cubic BaF2 in Fm-3m by PBE0 -> electronic permittivity 2.19; vs expt.: electronic permittivity 2.1
CdSnP2 chalcopyrite, using the r2SCAN-rVV10 relaxed structure by r2SCAN+rVV10 with independent particles and HSE06's gap -> electronic permittivity 9.99; vs expt.: electronic permittivity 10 (chalcopyrite, 300 K, unpolarized, infrared)
layered perovskite Sr2Nb2O7 in Cmc2_1 by revPBE -> electronic permittivity 4.51
BaZnF4 in Cmc2_1 by GGA-PBE -> electronic permittivity 2.48
1T-ZrS2, using the r2SCAN-rVV10 relaxed structure by r2SCAN+rVV10 with independent particles and G0W0's gap -> electronic permittivity 7.78; vs expt.: electronic permittivity 9.23 (CdI2 type, in the basal plane, 298 K, infrared reflectance)
BaCuB2O5 in C2 by B3LYP -> electronic permittivity 2.93
spinel CdCr2S4 by revPBE+D3 (remark: D3 may have made this false) -> electronic permittivity 10.0; vs expt.: electronic permittivity 7.84 (spinel, 300 K)
ZrO2 in P42/nmc by r2SCANh -> electronic permittivity 4.83; vs expt.: electronic permittivity 4.9 (tetragonal, orientation average)